Relaxed structures from a DFT study of the gas-phase abstraction NbH3Cp2 + O → NbH2Cp2 + OH

They can include metastable forms and fragments. Learned potentials proposed many of the starting structures.

The products' complex (10 C, 13 H, 1 Nb and 1 O atoms, triplet), relaxed in ωB97X-D3(BJ):
25
pbc="F F F"
Nb 0.173 0.236 -0.244
C -0.081 0.652 2.077
H 0.09 -0.149 2.796
C 0.898 1.569 1.606
H 1.943 1.596 1.908
C 0.279 2.446 0.675
H 0.766 3.261 0.144
C -1.088 2.074 0.563
H -1.832 2.559 -0.069
C -1.311 0.969 1.434
H -2.262 0.462 1.592
C -1.482 -1.372 -0.728
H -2.403 -1.413 -0.149
C -0.284 -2.086 -0.44
H -0.12 -2.763 0.398
C 0.659 -1.773 -1.458
H 1.672 -2.163 -1.528
C 0.049 -0.868 -2.367
H 0.514 -0.446 -3.255
C -1.276 -0.615 -1.917
H -2.004 0.032 -2.404
H 1.902 -0.073 -0.043
H 2.071 -1.321 1.09
H 0.98 1.255 -1.415
O 2.145 -2.071 1.739
